[HISS] monoclinic HfO2 in P21/c, Nb substitutional on Hf complexed with an O vacancy, 4-fold Hf-coordinated O site, mean distance 2.20 Å, total magnetic moment 1 μB for q = 0 and 2 μB for q = -1 (remark: the host also self-traps holes; such values missed their lab check): vertical emission energy for radiative hole capture at charge state -1 = 4.32 eV, vertical excitation energy from the VBM to the defect level, initial charge state 0 = 6.00 eV
[HSE06 on r²SCAN+rVV10 geometries] 8-formula-unit SrZrO3 perovskite supercell with 2 Ca substituted for Sr, one SQS supercell relaxed to zero stress, P21/m symmetry (remark: not checked against measurements): calculated energy gap = 5.4 eV